Calculated properties

OH-terminated m-ZrO2(-111) (4.5 bridging OH nm⁻²), surface Zr atom (bonded to 6 O, and to N of the adsorbate; 1.6 Å below the adsorbate-free surface's top heavy atom) beside intact adsorbed NF3, surface concentration Γ = 0.75 nm⁻²
functional: r2SCAN on r2SCAN+rVV10 geometries
remark: at best metastable, as a reacted form is lower
net Bader charge of the zirconium atom in the ground state: 2.62 e
Bader charge of Zr with the core hole (hole charge included): 2.67 e